{"compound": "Mo2C (dimolybdenum carbide)", "space_group": "Pbcn, orthorhombic", "system": "Ru hopping between interstitial positions, axes a < c < b", "method": "r²SCAN", "Bader charge on Ru in the most stable configuration [e]": -0.38, "Ru magnetic moment in the lowest-energy configuration [μ_B]": 0.0, "defect-induced volume change upon relaxation, lowest-energy state [Å^3]": 16.0, "minimum Ru-Mo distance in the ground state [angstrom]": 2.24, "minimum Ru-C distance in the ground state [angstrom]": 2.26}
{"compound": "amorphous HfO2 film surface with an areal OH density of 6.7/nm²", "system": "reaction O-H* + HfCl4 → O-HfCl3* + HCl at a full inhibitor layer of ethanethiol (bound by EtSH + OH* → C2H5S* + H2O; 3.3 per nm²), 1.19 nm² surface unit cell", "method": "rev-vdW-DF2//r2SCAN+rVV10", "remark": "not checked against measurements; from a constrained structure, not a true saddle; one patch of a glass that a learned potential made", "TS energy relative to separated reactants [eV]": -0.56, "barrier height measured from the adsorbed state [eV]": 0.58, "ΔE_TS, inhibited minus uninhibited surface, each at its best site [eV]": 0.75}